Computed values

With TPSS, we obtain for Ge3S2Se [I4/mmm] (remark: without LO-TO splitting) an ω$_{max}$(Γ) of 187 cm-1. Calculations on CdZnTe$_{2}$ [P3m1] (ε$_{biax}$ = +1% in the (0001) plane, all other strains zero) with PET-MAD-S 1.6 (machine-learned potential) (remark: without LO-TO splitting) yield an ω$_{max}$(Γ) of 171 cm-1.